DFT results

When Si dangling bond back-bonded to one Ge, one O and one Si near the interface of HfO2/SiO2 on Si0.5Ge0.5(001) pseudomorphically strained to Si (0.4 Å into the Si0.5Ge0.5 from interface 4, the lower (001) face of Si0.5Ge0.5 against SiO2, total charge 0, reaction: among the atoms of Si• + HF, a step that breaks Hf-F and forms Si-F) is calculated with LC-ωPBE + transition-state theory with a kT/h prefactor (remark: one path at one site in one model; a more direct path may be much lower; the products have a lower arrangement; not checked against measurements), the log10 of the reverse rate in s⁻¹ at 125 °C is 0.0 and the log10 of the reverse rate in s⁻¹ at 400 °C is 5.5.